First-principles data

Within r2SCAN+rVV10, the (100) Pd3Zr surface in I4/mmm (5.9-Å-thick slab) is found to have a work function of 4.34 eV. the (001) V2Ti3N4 surface in C2/m (12.4-Å-thick slab) was studied in r2SCAN meta-GGA, where its work function equals 3.84 eV. Within HSE06 hybrid DFT, the (010) surface of Sc2Ni2Zn in Immm (7.7 Å film) is found to have a work function of 3.40 eV. Within DFT-LDA, the (110) CoMn2V surface in Fm-3m (6.0-Å-thick slab) (remark: doubtful) is found to have a work function of 4.62 eV. Within r2SCAN+SOC, the (110) Zn5Sc4Sr surface in P4/mmm (9.6-Å-thick slab) is found to have a work function of 3.49 eV. Within DFT-LDA, the (110) surface of CaPb in P4/mmm (15.1 Å film) is found to have a work function of 3.24 eV. the (11-20) HfSc2Mg surface in R-3m (11.1-Å-thick slab) was studied in r2SCAN meta-GGA, where its work function equals 3.24 eV. Within r2SCAN meta-GGA, the (010) Ga5NiPdSr surface in Imm2 (14.2-Å-thick slab) is found to have a work function of 3.93 eV. Within MS0, a sheet of Ta5Te2 is found to have a work function of 3.84 eV. Within MS-PBEl, a (001) film of Ca4Sn2N (about 7 Å thick (on the ordered crystal's own axes), with Mg for the outermost Ca) is found to have a work function of 3.89 eV. Within vdW-DF2, the (010) Co2NbTa surface in P2_1/m (3.9-Å-thick slab) is found to have a work function of 4.21 eV. A (111)-oriented film of Sn3Yb (ca. 11 Å thick, outermost tin exchanged for lead) was studied in r2SCAN meta-GGA, where its work function equals 3.63 eV.